First-principles data

- adsorbed Ru(CO)$_{5}$ on the Al-terminated (100) surface of RuAl at a preadsorbed Al coverage of 14.9 atoms nm⁻², periodic surface cell of 1.61 square nanometres: rev-vdW-DF2 (remark: this method missed its lab check on clean surfaces; an adsorbed state may be short-lived; the layer is metastable) binding energy to the surface (negative if bound) -2.40 eV, shift in adsorption energy vs. the clean surface (positive if weaker) -0.22 eV
- amorphous In-Ga-Zn oxide (In:Ga:Zn = 3:1:1), O atom (bonded to 2 In, 1 Ga and 1 Zn; 3.16 Å from the defect) at an O vacancy (charge +2; the missing O was bonded to 2 In and 2 Zn; nearest metals Zn at 2.2 Å, In at 2.5 Å, Zn at 2.6 Å, In at 2.7 Å and Zn at 3.6 Å): HSE06 on r²SCAN geometries (remark: such values missed their lab check; a learned potential made the glass) C_Q(¹⁷O) 2.92 MHz
- Si$_{3}$N$_{4}$(0001) (β phase) covered by NH$_{2}$ at 6.0 per nm² and NH at 6.0 per nm², etch step (*N)2Si(OH)2 + H3PO4(g) → (*N)Si(OH)2(OPO(OH)2)···*NH (H3PO4 adding across the Si-N back bond; once the site has reacted with 1 H2O; the site also has a dative bond to *NH2), in-plane supercell area: 1.50 nm2: r²SCAN+rVV10 (remark: not checked against measurements; other bonds change too) best-site reaction energy, ΔE$_{r}$, with the separated reactants as the zero of energy -2.11 eV
- Br diffusion in fcc Rh (bulk): RPBE (remark: the same calculation in r2SCAN missed its lab check) substitutional Br energy relative to the most stable Br site there 0.00 eV, energy of the Br–vacancy complex on Rh sites above the most stable Br configuration there 0.72 eV
- adsorbed atomic F on Al-terminated Al$_{3}$Ta(110) precovered with 2.9 × 10¹⁴ I atoms/cm², periodic surface cell of 1.4 square nanometres: RPBE//rev-vdW-DF2 (remark: the same calculation in rev-vdW-DF2 missed its lab check on clean surfaces) binding energy to the surface (negative if bound) -4.93 eV, shift in adsorption energy vs. the clean surface (positive if weaker) 0.19 eV
- zinc-blende SiGe [F-43m], Ir dopant on a Si site, an ordered alloy, charge 0, spin 1/2, about C3v symmetry, nucleus: Ge with 4 Si at 2.40 Å, 5.99 Å from the atom with the most spin, mean of 3 alike: HSE06 hybrid DFT (remark: the isotropic part lacks core polarization) ⁷³Ge hyperfine principal value A$_{1}$ (ordered by increasing magnitude) -7.46 MHz, ⁷³Ge hyperfine principal value A$_{2}$ (ordered by magnitude) -7.63 MHz, germanium-73 hyperfine interaction along the principal axis of strongest coupling -11.5 MHz
- first transition state in the aqueous cleavage of the Si-C bond of Si(OH)3-CH3 (a cluster model of a low-k organosilicate) by acid hydrolysis with H3O⁺, 6 further explicit waters, etchant at 1 mol/L, dissociative path; at this point: Si-C breaks and H transfer: ωB97M-V/SMD//B3LYP-D4 Wiberg bond index of the Si–C bond to the leaving group 0.43, IAO atomic charge at the Si centre 1.93 e, q$_{IAO}$(leaving C) -0.92 e
- an extra Ru atom in amorphous SnO2, charge 0, mean over cells' lowest sites: r2SCAN meta-GGA (remark: not checked against measurements; a learned potential made the glass; charge or spin leaves the guest in some cells) E$_{sol}$ vs. bulk Ru 0.32 eV, solution energy (atomic Ru reference) -5.96 eV